Simulation summary

We ran optB88-vdW on CoRu$_{2}$Ni$_{2}$Si$_{10}$ [Imm2, No. 44] (remark: doubtful: it includes the strain energy of another functional's geometry) and found that its mixing enthalpy with respect to Immm Co$_{3}$Ni$_{2}$Si$_{10}$ and Immm Ru$_{3}$Ni$_{2}$Si$_{10}$ is 2.352 meV atom⁻¹.
We ran optB88-vdW on Co$_{2}$RuNi$_{2}$Si$_{10}$ [Imm2, No. 44] (remark: doubtful: it includes the strain energy of another functional's geometry) and found that its mixing enthalpy with respect to Immm Co$_{3}$Ni$_{2}$Si$_{10}$ and Immm Ru$_{3}$Ni$_{2}$Si$_{10}$ is 4.356 meV atom⁻¹.